First-principles data

formula & space group & method & formation enthalpy [eV per atom] \\
\hline
LiYTe₂ & R3̄m & r2SCAN meta-GGA & -1.6 \\
Nb₆WAl & Pm3̄ & DFT (PBEsol) & -0.1 \\